Computed values

copper (space group #225), unsupported (100) film with a thickness of 1.43 nm, made, thickness of 8 atomic planes / RPBE on rescaled r2SCAN geometries (remark: this method missed its lab check on elements' work functions) / WF: 4.33 eV
zincblende indium(III) arsenide (space group #216), Se substituting for As, defect charge +1, concentration 1e20 cm⁻³, carrier-phonon scattering not included / PBEsol (partly with r2SCAN force constants) + T-matrix and Boltzmann transport (remark: the same calculation in r2SCAN missed its lab check on dopants that give free carriers; the defect's scattering is probably a little low; the host's gap nearly or wholly closes in this functional) / reduction in lattice thermal conductivity at 300 K: 13 % / increase in inverse thermal conductivity at 300 K: 7.1 m K/kW
In-Ga-Zn oxide (amorphous, 2:1:1 metal atomic ratio), O atom (bonded to 2 In, 1 Ga and 1 Zn; 3.88 Å from the defect) at interstitial H (charge -1; as H on metal; nearest metals Zn at 1.6 Å, In at 1.8 Å, In at 3.2 Å, In at 3.4 Å and Ga at 3.5 Å) / r²SCAN (remark: not checked against measurements; a learned potential made the glass; usually not the lowest form at this charge; includes a lasting rearrangement of the glass; without the cell's charged background, about 0.2 eV higher per unit of positive charge; with the core hole its sign may differ) / initial-state O 1s binding energy relative to the average for oxygen in the defect-free film: 0.56 eV / ΔEB(O 1s, initial state) with respect to the same site in the defect-free cell: -0.03 eV
Si(100)-(2×1), with one Cl on each dimer atom, recoil ejection of Cl from the surface, kick along the outward normal to the Cl atom, which has 1 Cl-Si bond to the surface and is outermost, 1.18 nm² cell at 0 K, one trajectory after a recoil of 5.107 eV / r2SCAN molecular dynamics / site-projected magnetic moment of the Cl (atomic spheres) at 10.14 fs: 0.00 Bohr magnetons / site-projected magnetic moment of the Cl (atomic spheres) at 22.52 fs: 0.00 Bohr magnetons / site-projected magnetic moment of the Cl (atomic spheres) at 38.04 fs: 0.00 Bohr magnetons / site-projected magnetic moment of the Cl (atomic spheres) at 58.66 fs: 0.41 Bohr magnetons / site-projected magnetic moment of the Cl (atomic spheres) at 82.51 fs: 0.50 Bohr magnetons
aqueous equilibrium [HfCl(OH)(H2O)6]²⁺ + Cl⁻ + H⁺ ⇌ [HfCl2(H2O)5]²⁺ + 2 H2O / LC-ωPBE-D3(BJ)/SMD//B3LYP-D4 with no outer waters and a literature proton hydration energy (remark: not checked against measurements, and ωB97M-V/SMD's mean absolute error on binding constants is 8.1 log units) / log10(Keq) at T = 25 °C: 4.6
the reaction SiHCl2* → SiHCl* + Cl* on Mo/Si-terminated tetragonal MoSi2(110) / rev-vdW-DF2 (remark: not checked against measurements) / reaction energy with each species adsorbed separately: -0.27 eV
O₂* on γ-TiAl(110) with Al termination / rev-vdW-DF2 (remark: a stray imaginary mode, so a lower structure may lie near; some starts fell apart, so it may be short-lived) / minimum adsorbate–surface O–Al distance: 1.81 Å / length of the O–O bond in the adsorbed state: 1.47 Å
gas-phase dissociation 2-C5F8⁺ → CF3CFCCCF3 + F⁺, parent molecule: octafluoro-2-pentyne / ωB97M-V//ωB97X-D3(BJ) (remark: not checked against measurements) / 0 K dissociation energy: 10.18 eV
bare Ru(0001), C atom (in C12H10Mo; bonded to H, 2 C and Mo; one of 7 alike) of reacted Mo(C6H6)2 (split into C12H10Mo (on Ru) and 2 × H (on Ru)), coverage 0.99 per nm² / PBEsol ΔSCF on r2SCAN+rVV10 geometries (remark: not checked against measurements; other products may be lower) / core-level C 1s binding-energy shift (relative to C bonded to H, 2 C and Mo in gaseous Mo(C6H6)2, after adding the adsorbate-free surface's work function): -0.13 eV
clean monoclinic HfO₂(1̄11) surface, reaction Hf(OCH3)4* + 4 H* (on O) → Hf vacancy holding 4 H + Hf(OCH3)4(g) at a top Hf atom (originally bonded to 6 O), lateral cell area of 1.31 nm² / HSE06-D3(BJ)//r2SCAN+rVV10 (remark: not checked against measurements; a state may be metastable) / energy required for desorption of the etch product: 4.74 eV
calcium-doped wurtzite ZnO (25% of cation sites), (0001) layer biaxially strained by 0%, one Zn₃₆Ca₁₂O₄₈ quasirandom cell, no configurational averaging / LDA (remark: not checked against measurements) / ε⊥^S (static, E ⊥ c): 8.59 / static dielectric tensor component ε33 at fixed strain: 10.49
aqueous cleavage of the B-N bond of B(OH)2-NHB(NH2)2 (a cluster model of boron nitride) by acid hydrolysis with H3O⁺, 3 additional explicit H₂O, etchant at 1 mol L⁻¹, associative reaction path / LC-ωPBE-D3(BJ)/SMD//B3LYP-D4 (remark: this method missed its lab check; the change with temperature is unreliable) / log10 of the reaction rate per bond in 1/s from the Eyring equation at 80 °C with 1 M etchant: 5.5 / log10 of the reaction rate per bond in 1/s from the Eyring equation at 160 °C with 1 M etchant: 5.1
thermal ALD of Rh on Rh(211) from Rh(acac)3, then Si2H6, doses: 10 Pa for 2 s then 100 Pa for 10 s, with 5 s purges, acac: acetylacetonate / a mean-field microkinetic model on RPBE//rev-vdW-DF2 (worse than guessing on published processes) (remark: this model missed its lab check; every site acts as a step edge in the model; the model has no sink for the precursor's carbon, so any that stays limits growth; saturation is unsure, as dense layers rebuild the surface; no growth of Rh, with solid RhSi favoured; that may be false, as this functional puts deposition too far uphill) / net Rh atom uptake per ALD cycle at 100 °C: 0.00 atoms/nm² / net Rh atom uptake per ALD cycle at 200 °C: 0.00 atoms/nm² / net Rh atom uptake per ALD cycle at 300 °C: 0.00 atoms/nm² / net Rh atom uptake per ALD cycle at 400 °C: 0.00 atoms/nm²
layered hexagonal ZnO alloyed with Ca (4.17% of the cation sublattice), flat layers imposed, fully relaxed, single Zn₄₆Ca₂O₄₈ SQS / HSE06 on r2SCAN+rVV10 geometries (remark: this method missed its lab check) / calculated bandgap (counting any defect levels): 2.78 eV
N(CH₃)₂(ads) on Mo(110), simulation cell of 1.12 nm² in the surface plane / r2SCAN+rVV10//rev-vdW-DF2 / mean energy of formation per adspecies at a surface density of 0.9 nm⁻², relative to CH₄(g), NH₃(g) and H₂(g): 0.66 eV / mean energy of formation per adspecies at a surface density of 1.8 nm⁻², relative to CH₄(g), NH₃(g) and H₂(g): 0.67 eV / mean energy of formation per adspecies at a surface density of 2.7 nm⁻², relative to CH₄(g), NH₃(g) and H₂(g): 0.70 eV / mean energy of formation per adspecies at a surface density of 3.6 nm⁻², relative to CH₄(g), NH₃(g) and H₂(g): 0.70 eV / mean energy of formation per adspecies at a surface density of 4.5 nm⁻², relative to CH₄(g), NH₃(g) and H₂(g): 0.91 eV / mean energy of formation per adspecies at a surface density of 5.3 nm⁻², relative to CH₄(g), NH₃(g) and H₂(g): 1.04 eV
single Hf-for-Ir substitution 0.6 Å under the terminating Si plane of IrSi(011), indexed with b < a < c, Hf off-site after relaxation / BEEF-vdW on rescaled rev-vdW-DF2 geometries (remark: the same calculation in rev-vdW-DF2 missed its lab check on pure metals; reference state: a whole plane shifted sideways, so it may depend on the slab's size) / E_seg (vs. equivalent site 3.5 Å deep, negative when this site is preferred): 0.16 eV
coherent epitaxial Zn film on Al(100) / RPBE (remark: the same calculation in r2SCAN+rVV10 missed its lab check on wetting) / incremental formation energy per atom of layer 1 vs. unstrained bulk metal (negative values indicate wetting): -0.08 eV / formation energy per atom of monolayer 2 relative to the unstrained bulk metal: 0.05 eV / formation energy per atom of monolayer 3 relative to the unstrained bulk metal: 0.02 eV / γ(1 ML/substrate) − γ(bare substrate), with μ_metal = E_bulk: -0.15 J/m2 / Eb per atom at 1 ML vs. free atoms (positive = bound): 0.82 eV / burial energy per atom of the first monolayer, below the substrate's top layer: 0.13 eV
a-In₂O₃, In atom (bonded to 4 O and 1 H; to 5 O without the defect; 1.92 Å from the defect) at an O vacancy holding two H (charge 0; as two H on metals; the missing O was bonded to 4 In; nearest metals In at 2.1 Å, In at 2.4 Å, In at 2.7 Å, In at 2.8 Å and In at 3.5 Å) / LAK on r2SCAN geometries (remark: such values missed their lab check, which had only other elements; a learned potential made the glass; includes a lasting rearrangement of the glass) / ¹¹⁵In nuclear quadrupole coupling constant (C_Q): 258 MHz
lone niobium adatom on suspended monolayer graphene with a single C vacancy whose 3 bordering atoms are all nitrogen substitutionals, adsorbed state, relaxed / r2SCAN+rVV10 / Bader charge of Nb: 1.94 e / Hirshfeld atomic spin moment, Nb: 0.00 Bohr magnetons / net spin moment: 0 Bohr magnetons / shortest Nb–N interatomic distance: 1.83 Å / shortest Nb–C interatomic distance: 2.04 Å
amorphous InGaZnO₄ bearing 6.9 OH per nm², with adsorbed SiF₄, molecular adsorbate, areal density 0.86 nm⁻² / HSE06-D3//r2SCAN+rVV10 (remark: not checked against measurements; one small patch, and a learned potential made the glass; the surface is metastable, as it has a lower form; a bond of the surface opens) / E_ads (negative for stable adsorption): -1.34 eV
reaction Ir(CH2CHCHCH2)(Cp)* → Ir(CH2CHCHCH2)* + (Cp)* on Ir(211) / r2SCAN+rVV10//rev-vdW-DF2 (remark: this method puts whole depositions too far uphill) / reaction energy with each species adsorbed separately: -1.92 eV
In-Ga-Zn oxide (amorphous, 5:1:6 metal atomic ratio), O atom (bonded to 2 In and 1 Zn; 3.22 Å from the defect) at interstitial H (charge -1; as H on metal; nearest metals In at 1.8 Å, Zn at 2.2 Å, Zn at 2.5 Å, Zn at 3.2 Å and In at 3.3 Å) / r²SCAN (remark: such values missed their lab check; a learned potential made the glass; usually not the lowest form at this charge) / oxygen-17 quadrupolar coupling C_Q: 3.10 MHz / quadrupole asymmetry parameter η: 0.75
CoLuC₂ (space group #38), crystal structure from r²SCAN, cell edges a, b, c in order of increasing length / r2SCAN + SOC + Boltzmann transport with a constant relaxation time (remark: the same calculation in r2SCAN missed its lab check on Hall coefficients for a constant mean free path; a component's sign depends on the scattering that is assumed; so anisotropic that a polycrystal's value can lie far from the mean) / ordinary low-field Hall coefficient RH for B ∥ a at 295 K (negative for electrons): 6.34 ×10⁻¹⁰ m³/C / ordinary Hall effect (OHE) coefficient in a weak b-axis magnetic field at 295 K (negative for electrons): -0.393 ×10⁻¹⁰ m³/C / low-field ordinary RH (295 K, H ∥ c): -4.69 ×10⁻¹⁰ m³/C / direction-averaged initial slope dρ_H/dB of the ordinary Hall resistivity at 295 K (negative if electron-like): 0.420 ×10⁻¹⁰ m³/C
gaseous Ru(CO)4, partial pressure 10 Pa in 100 Pa of N₂ / unimolecular rate theory on PBE0-D3(BJ) (remark: the same calculation in ωB97M-V missed its lab check on main-group rates; faster routes may be missing) / log10 of an upper bound on the total one-step unimolecular decomposition rate in s⁻¹ at 100 °C: -4.3 / log10 of an upper bound on the total one-step unimolecular decomposition rate in s⁻¹ at 200 °C: 0.5 / log10 of an upper bound on the total one-step unimolecular decomposition rate in s⁻¹ at 300 °C: 3.7 / log10 of an upper bound on the total one-step unimolecular decomposition rate in s⁻¹ at 400 °C: 4.4 / temperature giving an upper bound of 0.01 s⁻¹ on the total first-order rate constant for one-step unimolecular decomposition: 140 °C
gas-phase oxidative addition MoCp2 + CH4 → MoH(CH3)Cp2 / ωB97M-V//ωB97X-D3(BJ) (remark: this method missed its lab check on transition metals' reaction enthalpies) / enthalpy of reaction at 298 K: -9.2 kJ mol⁻¹ / reaction Gibbs energy ΔrG at 100 °C and 1 bar: 53.9 kJ mol⁻¹ / reaction Gibbs energy ΔrG at 200 °C and 1 bar: 70.1 kJ mol⁻¹ / reaction Gibbs energy ΔrG at 300 °C and 1 bar: 85.9 kJ mol⁻¹ / reaction Gibbs energy ΔrG at 400 °C and 1 bar: 101.4 kJ mol⁻¹
gas-phase ligand-exchange reaction WF₆ + Zn(C₂H₅)₂ → W(C₂H₅)F₅ + Zn(C₂H₅)F / transition-state theory with Eckart tunneling on r2SCAN-D4//ωB97X-D3(BJ) (remark: not checked against measurements) / log10(k∞/cm³ molecule⁻¹ s⁻¹) at 100 °C: -22.0 / log10(k∞/cm³ molecule⁻¹ s⁻¹) at 200 °C: -20.5 / log10(k∞/cm³ molecule⁻¹ s⁻¹) at 300 °C: -19.5 / log10(k∞/cm³ molecule⁻¹ s⁻¹) at 400 °C: -18.8
clean a-Al₂O₃ surface, reaction SiMe3(NMe2) → SiMe3* + NMe2* (SiMe3(NMe2) = (dimethylamino)trimethylsilane), 1.11 nm² surface unit cell, gas-phase pressure of 10 Pa / transition-state theory on r2SCAN+rVV10 (remark: this method missed its lab check on sticking probabilities; one patch of a glass that a learned potential made; the product can fall back, so it assumes a further step that takes 1 s) / log10(net TOF / s⁻¹) at 150 °C, without competing reactions: 4.0 / log10(net TOF / s⁻¹) at 250 °C, without competing reactions: 3.5 / log10(net TOF / s⁻¹) at 350 °C, without competing reactions: 2.7 / log10(net TOF / s⁻¹) at 450 °C, without competing reactions: 0.6
gaseous TiCl3(OH), name: trichloro(hydroxo)titanium / ωB97M-V//ωB97X-D3(BJ) (remark: not checked against measurements) / vertical ionisation energy (VIE): 11.54 eV / AIE: 10.94 eV / vertical EA: 1.89 eV / EA_adiab: 2.57 eV / vertical detachment energy of the anion: 3.15 eV
AlN(101̄0) surface with each top-layer Al capped by one NH₂ and each top-layer N by one H, band of the symmetric N-H stretch of NH2 bonded to Al (one mode per cell) at the reacting site after the step N-H* + Hf(NEtMe)4 → N-Hf(NEtMe)3* + HNEtMe, lateral cell size 0.9 nm² / r2SCAN+rVV10 (remark: the product may have lower forms) / mean bond length ⟨r⟩ of the stretching bonds: 1.013 Å
a-Ta₂O₅ (4.7 OH/nm²), reaction C4H9S* + H2O → BuSH + OH* at a full inhibitor layer of butanethiol (bound by BuSH + OH* → C4H9S* + H2O; 3.1 per nm²), lateral cell area: 1.27 nm² / optB88-vdW//r2SCAN+rVV10 (remark: r2SCAN+rVV10 missed its lab check on layers' densities and losses; one patch of a glass that a learned potential made; the slab has a lower form) / activation energy Ea referenced to the adsorbed state: 0.57 eV / apparent activation energy relative to the separated reactants: -0.25 eV / ΔEr for forming the adsorbed products from the non-interacting reactants: -0.74 eV / net reaction energy with reactants and products at infinite separation: 0.24 eV / energy cost of desorbing the volatile by-product: 0.98 eV
N(CH₃)₃-covered Al/Rh-terminated RhAl(110), simulation cell of 1.01 nm² in the surface plane / RPBE//rev-vdW-DF2 (remark: not checked against measurements) / E_ads per adsorbate at 1.0 nm⁻² (average, negative = bound): -0.12 eV / E_ads per adsorbate at 2.0 nm⁻² (average, negative = bound): 0.02 eV / E_ads per adsorbate at 3.0 nm⁻² (average, negative = bound): 0.34 eV
the aqueous conversion of [Zn(C6H5O3)(H2O)4]⁺ (octahedral, singlet, ligand bound by 1 carbonyl O and 1 phenolic O) to [Zn(C6H5O3)(H2O)2]⁺ (tetrahedral, singlet, ligand bound by 1 carbonyl O and 1 phenolic O), balanced by liquid water; ligand, in any protonation state: maltolate / r2SCAN-D4/SMD//B3LYP-D4 with no outer waters (remark: not checked against measurements) / ΔG° at 25 °C: 26.9 kJ mol⁻¹